HgMn(SeCN)$_{4}$ in #82 by DFT (r2SCAN) -> V$_{zz}$(Hg) 4.00 ×10²¹ V/m², quadrupole asymmetry parameter for mercury 0.00, magnitude of the Hg quadrupole coupling constant 37.4 MHz, highest pure quadrupole resonance frequency of mercury 18.7 MHz
Cs$_{2}$AuTaSe$_{4}$ in #70 by r2SCAN+rVV10 -> V$_{zz}$(Au) -13.7 ×10²¹ V/m², quadrupole asymmetry parameter for gold 0.15
La2Pd2Pt4Si in I4/mmm by DFT (r2SCAN) -> V$_{zz}$(Pt) -16.2 ×10²¹ V/m², quadrupole asymmetry parameter for platinum 0.48
IrPt$_{2}$ in #164 by DFT (r2SCAN) -> V$_{zz}$(Ir) 1.74 ×10²¹ V/m², quadrupole asymmetry parameter for iridium 0.00, magnitude of the Ir quadrupole coupling constant 34.4 MHz, highest pure quadrupole resonance frequency of iridium 17.2 MHz, V$_{zz}$(Pt) 3.17 ×10²¹ V/m², quadrupole asymmetry parameter for platinum 0.00
Co$_{2}$Ni$_{3}$Pt$_{2}$ in #12 by DFT (r2SCAN) -> V$_{zz}$(Pt) -3.88 ×10²¹ V/m², quadrupole asymmetry parameter for platinum 0.47
CsHgAsO4 in P-1 by DFT (r2SCAN) -> V$_{zz}$(Hg) -44.8 ×10²¹ V/m², quadrupole asymmetry parameter for mercury 0.48
FeAuBr$_{5}$ in #15 by r2SCAN+U+rVV10 -> V$_{zz}$(Au) 11.4 ×10²¹ V/m², quadrupole asymmetry parameter for gold 0.90, magnitude of the Au quadrupole coupling constant 151 MHz, highest pure quadrupole resonance frequency of gold 85.0 MHz
CoIrAs$_{6}$ in #12 by DFT (r2SCAN) -> V$_{zz}$(Ir) -3.65 ×10²¹ V/m², quadrupole asymmetry parameter for iridium 0.63
CaPtIn4 in Cmcm by DFT (r2SCAN) -> V$_{zz}$(Pt) 4.87 ×10²¹ V/m², quadrupole asymmetry parameter for platinum 0.16
Ti$_{3}$Ni$_{2}$IrGa$_{3}$ in #189 by DFT (r2SCAN) -> V$_{zz}$(Ir) 29.8 ×10²¹ V/m², quadrupole asymmetry parameter for iridium 0.00, magnitude of the Ir quadrupole coupling constant 587 MHz, highest pure quadrupole resonance frequency of iridium 294 MHz
CaMg5Au2 in Immm by DFT (r2SCAN) -> V$_{zz}$(Au) -8.70 ×10²¹ V/m², quadrupole asymmetry parameter for gold 0.42
NbWIr$_{2}$ in #123 by DFT (r2SCAN) -> V$_{zz}$(W) 2.63 ×10²¹ V/m²
CaTiPt$_{2}$ in #123 by DFT (r2SCAN) -> V$_{zz}$(Pt) -13.7 ×10²¹ V/m², quadrupole asymmetry parameter for platinum 0.00
NiPtAl2 in P4/mmm by DFT (r2SCAN) -> V$_{zz}$(Pt) -2.73 ×10²¹ V/m², quadrupole asymmetry parameter for platinum 0.00
AgAuCr$_{2}$Se$_{4}$ in #187 by DFT (r2SCAN) -> V$_{zz}$(Au) -41.6 ×10²¹ V/m², quadrupole asymmetry parameter for gold 0.00, magnitude of the Au quadrupole coupling constant 550 MHz, highest pure quadrupole resonance frequency of gold 275 MHz
Mg$_{8}$PdAu$_{2}$ in #12 by DFT (r2SCAN) -> V$_{zz}$(Au) 8.95 ×10²¹ V/m², quadrupole asymmetry parameter for gold 0.85
Hf$_{2}$MnAu in #123 by DFT (r2SCAN) -> V$_{zz}$(Hf) 2.62 ×10²¹ V/m², magnitude of the Hf quadrupole coupling constant 214 MHz, highest pure quadrupole resonance frequency of hafnium 45.8 MHz
OsOCl$_{3}$ in #136 by r2SCAN+rVV10 -> V$_{zz}$(Os) -46.9 ×10²¹ V/m², quadrupole asymmetry parameter for osmium 0.01, magnitude of the Os quadrupole coupling constant 976 MHz, highest pure quadrupole resonance frequency of osmium 488 MHz
PtAu8 in I4/mmm by DFT (r2SCAN) -> V$_{zz}$(Pt) 0.73 ×10²¹ V/m², quadrupole asymmetry parameter for platinum 0.00
Fr$_{3}$Os$_{2}$O$_{8}$ in #166 by DFT (r2SCAN) -> V$_{zz}$(Os) 10.5 ×10²¹ V/m², quadrupole asymmetry parameter for osmium 0.07, magnitude of the Os quadrupole coupling constant 218 MHz, highest pure quadrupole resonance frequency of osmium 109 MHz
AgPdAuF6 in P42nm by DFT (r2SCAN) -> V$_{zz}$(Ag) 0.50 ×10²¹ V/m², quadrupole asymmetry parameter for silver 0.49, V$_{zz}$(Au) 2.32 ×10²¹ V/m², quadrupole asymmetry parameter for gold 0.56, magnitude of the Au quadrupole coupling constant 30.7 MHz, highest pure quadrupole resonance frequency of gold 16.1 MHz
La$_{3}$RhIr$_{2}$Sn$_{3}$ in #189 by DFT (r2SCAN) -> V$_{zz}$(Ir) 37.6 ×10²¹ V/m², quadrupole asymmetry parameter for iridium 0.00, magnitude of the Ir quadrupole coupling constant 741 MHz, highest pure quadrupole resonance frequency of iridium 371 MHz
Cs$_{2}$K$_{3}$AuP$_{2}$ in #194 by r2SCAN+rVV10 -> V$_{zz}$(Au) -62.1 ×10²¹ V/m², quadrupole asymmetry parameter for gold 0.00
Ti4PtIn in C2/m by DFT (r2SCAN) -> V$_{zz}$(Pt) -17.4 ×10²¹ V/m², quadrupole asymmetry parameter for platinum 0.69
La$_{2}$RhIrAl$_{4}$ in #38 by DFT (r2SCAN) -> V$_{zz}$(Ir) 30.5 ×10²¹ V/m², quadrupole asymmetry parameter for iridium 0.35, magnitude of the Ir quadrupole coupling constant 602 MHz, highest pure quadrupole resonance frequency of iridium 307 MHz
SrAu$_{4}$Bi in #216 by DFT (r2SCAN) -> V$_{zz}$(Au) -23.1 ×10²¹ V/m², quadrupole asymmetry parameter for gold 0.00, magnitude of the Au quadrupole coupling constant 306 MHz, highest pure quadrupole resonance frequency of gold 153 MHz
LaPdPtSi in P4/nmm by DFT (r2SCAN) -> V$_{zz}$(Si) 0.16 ×10²¹ V/m²
TaAgAu in P4/nmm by DFT (r2SCAN) -> V$_{zz}$(Ta) -0.71 ×10²¹ V/m², magnitude of the Ta quadrupole coupling constant 54.4 MHz, highest pure quadrupole resonance frequency of tantalum 11.7 MHz
La6RuIn2 in P-62m by DFT (r2SCAN) -> V$_{zz}$(Ru) 7.46 ×10²¹ V/m², quadrupole asymmetry parameter for ruthenium 0.24, magnitude of the Ru quadrupole coupling constant 83.0 MHz, highest pure quadrupole resonance frequency of ruthenium 24.6 MHz, V$_{zz}$(In) 14.9 ×10²¹ V/m², quadrupole asymmetry parameter for indium 0.06
Ti2VAu in Ama2 by DFT (r2SCAN) -> V$_{zz}$(Au) 3.41 ×10²¹ V/m², quadrupole asymmetry parameter for gold 0.69
La3AuGeS7 in P63 by DFT (r2SCAN) -> V$_{zz}$(Au) 36.4 ×10²¹ V/m², quadrupole asymmetry parameter for gold 0.00
Ca$_{2}$Ir$_{3}$PtSi$_{4}$ in #115 by DFT (r2SCAN) -> V$_{zz}$(Pt) 9.57 ×10²¹ V/m², quadrupole asymmetry parameter for platinum 0.00